According to r²SCAN, a Si dangling bond (backed by three N) near the interface of Si3N4 on the polar faces of Al0.25Ga0.75N (1.0 Å into the amorphous Si3N4 from interface 2, the N face, (000-1), of Al0.25Ga0.75N against Si3N4, total charge 0, reaction: Si-H + NH3 → Si-NH2 + H2) (remark: one path at one site in one model; not checked against measurements) has an energy of the initial state with respect to a lone neutral passivated site and a free NH$_3$ molecule of 0.26 eV, an energy at the top of the reaction barrier, taking the isolated uncharged passivated site plus NH$_3$ in vacuum as zero of 2.25 eV and a ΔE of the final state (reference: passivated site alone at q = 0 and free NH$_3$) of 1.03 eV.
According to r²SCAN, a C DB with three Si nearest neighbours near the interface of SiO$_2$/4H-SiC, polar faces (0.8 Å into the 4H-SiC from interface 2, the C face, (000-1), of 4H-SiC against SiO2, total charge 0, reaction: C-H + NH3 → C-NH2 + H2) (remark: one path at one site in one model; not checked against measurements) has an energy of the initial state with respect to a lone neutral passivated site and a free NH$_3$ molecule of 0.16 eV, an energy at the top of the reaction barrier, taking the isolated uncharged passivated site plus NH$_3$ in vacuum as zero of 4.97 eV and a ΔE of the final state (reference: passivated site alone at q = 0 and free NH$_3$) of 1.87 eV.